DFT results

With r2SCAN+rVV10, we obtain for one Ar atom in GeS$_2$ glass (at one supercell's bottleneck, ringed by 9 Ge and 9 S atoms and centred 2.43 Å from the nearest atom of the empty host, with a closest Ar–S contact of 3.12 Å) (remark: a learned potential made the glass; the top is approximate, as no saddle converged) a length of the hop over the barrier of 5.0 Å, a largest net move of an atom of the glass in the hop over the barrier of 0.5 Å, a barrier of that single hop from its shallower side (at coarser settings) of 0.12 eV and a barrier of that single hop from its deeper side (at coarser settings) of 0.58 eV.

Calculations on one CO2 molecule in Si$_4$O$_5$N$_2$ glass (at the bottleneck of a single glass model, ring made of 7 Si, 3 N and 4 O, centered 2.2 Å from the nearest atom of the undeformed glass, closest gas–glass pair O–O at 2.42 Å) with r2SCAN+rVV10 (remark: a learned potential made the glass; for the intact gas, which may also react with the glass) yield a length of the hop over the barrier of 7.3 Å, a largest net move of an atom of the glass in the hop over the barrier of 0.2 Å, a barrier of that single hop from its shallower side (at coarser settings) of 1.81 eV and a barrier of that single hop from its deeper side (at coarser settings) of 2.96 eV.

With r2SCAN+rVV10, we obtain for one HF molecule in SiN:H (amorphous, H content 20 at.%, model Si$_{44}$N$_{62}$H$_{26}$) (at one supercell's bottleneck, ringed by 8 Si and 8 N atoms and centred 1.42 Å from the nearest atom of the empty host, with a closest H–N contact of 1.31 Å) (remark: the glass is a bond-switching model; for the intact gas, which may also react with the glass; one of the path's saddles is unconfirmed, so the barrier may be too low) a length of the hop over the barrier of 3.8 Å, a largest net move of an atom of the glass in the hop over the barrier of 0.8 Å, a barrier of that single hop from its shallower side (at coarser settings) of 0.47 eV and a barrier of that single hop from its deeper side (at coarser settings) of 0.51 eV.

With r2SCAN+rVV10, we obtain for one H2 molecule in SiO$_2$ (amorphous, ordinary density, from bond switching) (at one supercell's bottleneck, ringed by 7 Si and 7 O atoms and centred 2.39 Å from the nearest atom of the empty host, with a closest H–O contact of 2.39 Å) (remark: the glass is a bond-switching model) a length of the hop over the barrier of 5.6 Å, a largest net move of an atom of the glass in the hop over the barrier of 0.1 Å, a barrier of that single hop from its shallower side (at coarser settings) of 0.25 eV and a barrier of that single hop from its deeper side (at coarser settings) of 0.28 eV.

Calculations on one Cl2 molecule in organosilicate glass (SiCOH) with CH3/Si = 1/3 (Si$_{30}$C$_{10}$O$_{55}$H$_{30}$ model) (in a ring of 13 Si and 13 O atoms at the bottleneck of a single cell, with a closest contact of 2.61 Å (Cl–H), centered 1.66 Å from the nearest atom in the unperturbed amorphous structure) with r2SCAN+rVV10 (remark: the glass is a bond-switching model; a lower path may be missing) yield a length of the hop over the barrier of 5.9 Å, a largest net move of an atom of the glass in the hop over the barrier of 1.8 Å, a barrier of that single hop from its shallower side (at coarser settings) of 0.44 eV and a barrier of that single hop from its deeper side (at coarser settings) of 1.09 eV.

Calculations on one CO molecule in amorphous SiO2 with one OH group to six Si (modelled as Si36O75H6) (at one cell's bottleneck, centred 2.35 Å from the nearest atom of the undisturbed glass, closest contact C to O 2.55 Å) with r2SCAN+rVV10 (remark: the glass is a bond-switching model; one of the path's saddles is unconfirmed, so the barrier may be too low) yield a length of the hop over the barrier of 2.5 Å, a largest net move of an atom of the glass in the hop over the barrier of 1.0 Å, a barrier of that single hop from its shallower side (at coarser settings) of 0.17 eV and a barrier of that single hop from its deeper side (at coarser settings) of 0.40 eV.

Calculations on one He atom in amorphous Al2O3 (at one cell's bottleneck, in a ring of 5 Al and 5 O atoms, centred 1.58 Å from the nearest atom of the undisturbed glass, closest contact He to Al 1.74 Å) with r2SCAN+rVV10 (remark: a learned potential made the glass; bonds of the glass change) yield a length of the hop over the barrier of 6.3 Å, a largest net move of an atom of the glass in the hop over the barrier of 0.1 Å, a barrier of that single hop from its shallower side (at coarser settings) of 1.44 eV and a barrier of that single hop from its deeper side (at coarser settings) of 1.59 eV.

Calculations on one H2O molecule in a-SiO_x with x = 1.5 (simulation cell: Si$_{44}$O$_{66}$) (at one supercell's bottleneck, ringed by 6 Si and 6 O atoms and centred 2.13 Å from the nearest atom of the empty host, with a closest H–O contact of 1.79 Å) with r2SCAN+rVV10 (remark: the glass is a bond-switching model) yield a length of the hop over the barrier of 6.5 Å, a largest net move of an atom of the glass in the hop over the barrier of 0.1 Å, a barrier of that single hop from its shallower side (at coarser settings) of 1.23 eV and a barrier of that single hop from its deeper side (at coarser settings) of 1.32 eV.